* low-density amorphous structure of InGaZnO4 at 5.53 grams per cubic centimetre, O atom (bonded to 1 In and 2 Ga; 3.80 Å from the defect) at interstitial H (charge -1; as H on metal; nearest metals Zn at 1.8 Å, In at 1.9 Å, Ga at 2.6 Å, Zn at 2.7 Å and Ga at 3.4 Å): LAK on r²SCAN geometries (remark: such values missed their lab check; a learned potential made the glass; usually not the lowest form at this charge) quadrupole coupling C_Q of ¹⁷O 4.46 MHz